[optB88-vdW//rev-vdW-DF2] splitting of adsorbed CH2 into adsorbed CH and one hydrogen adatom on Si-terminated CoSi2(111) with silicon predeposited at an areal density of 16.1 atoms/nm², in-plane cell area 1.12 nm² (remark: not checked against measurements): ΔE_rxn (species adsorbed separately) = 0.62 eV
[HSE06-D3(BJ)//r²SCAN+rVV10] clean Ge(001)-2×1, reaction SiCl2(g) → SiCl2* (addition to dangling bonds; the Si atom bridges the two sites) at the two atoms of one dimer (bare Ge and bare Ge), 2.56 nm² cell (remark: not checked against measurements; one of the step's bonds has already formed): E_ads of the unreacted molecule (negative = bound) = -1.51 eV
[BEEF-vdW on rev-vdW-DF2 geometries] pristine m-HfO2(001), ordered monolayer of the thiol C12H26S (R-SH → RS* + H*, R = dodecyl, H* on a surface anion) (remark: this kind of calculation missed its lab check; at one density or more, includes a rearrangement of the surface): most favorable packing density by energy per molecule (2.53 or 3.79) = 2.53 molecules/nm²
[PBE0-D3(BJ)/SMD//B3LYP-D4 with 12 explicit outer waters] the aqueous equilibrium [Fe(H2O)6]³⁺ + NH3 ⇌ [Fe(NH3)(H2O)5]³⁺ + H2O (remark: the same calculation in ωB97M-V/SMD missed its lab check; the method's mean absolute error on like measurements is 2.2 log units): common logarithm of the equilibrium binding constant at 25 °C = 4.1
[r²SCAN+rVV10] freestanding corundum-type Al2O3 (α phase, R-3c) nanosheet with (11-20) faces and a thickness of 8 cation layers, bare slab, Miller indices for a 4.8 × 4.8 × 13.0 Å cell (remark: not checked against measurements): mean bond distance from surface O to its 2 nearest-neighbor cations = 1.73 Å, avg. Bader charge of surface O (CN = 2) = -1.62 e, mean bond distance from surface O to its 3 nearest-neighbor cations = 1.84 Å, avg. Bader charge of surface O (CN = 3) = -1.65 e, mean bond distance from surface O to its 4 nearest-neighbor cations = 1.96 Å, avg. Bader charge of surface O (CN = 4) = -1.68 e
[PBE0-D4//rev-vdW-DF2] solid Ti(dme)Cl4, I-42d phase, molecular solid, 4 formula units in each primitive cell (remark: the same calculation in rev-vdW-DF2 missed its lab check on differences between like compounds): static sublimation energy without vibrational contributions = 108.7 kJ/mol, latent heat of sublimation at 298 K, estimated by subtracting 2RT from the static energy = 103.7 kJ/mol, D4 contribution to ΔE_sub (static) = 82.7 kJ/mol
[HSE06-D3(BJ)//r²SCAN+rVV10] Si0.5Ge0.5(100)-(2×1) with its dimer atoms each bearing one F, etch step (*Ge)SiF3 → *GeF + SiF2(g) (SiF2 leaving; once the site has reacted with 2 F2), bonded neighbors of one Si in the initial state: F (1.56 Å), F (1.59 Å), F (1.59 Å), Ge (2.36 Å), lateral cell area 1.22 nm² (remark: r2SCAN+rVV10 missed its lab check on barriers; a lower path may exist; one random arrangement of the alloy; other bonds change too; the products lie above the transition state; the saddle covers only part of the step; the saddle may be that of another motion): activation energy barrier = 2.71 eV, Ea,overall (largest rise from any state to a later one, incl. desorption) = 3.36 eV
[HSE06 on r²SCAN geometries] AlAs (F-43m), (111) extrinsic stacking fault (remark: not checked against measurements): planar fault energy = 21.1 mJ/m²